Calculated properties

Within HSE, the (10-10) surface of Ta4Nb5 (P-3m1) (16.1 Å thick layer) is found to have a computed bandgap of 0.00 eV. Ni3ZnAl2 (P4/mmm) was studied in HSE, where its electronic DOS in a window of about ±0.2 eV centered on the Fermi energy equals 0.335 states/eV per atom.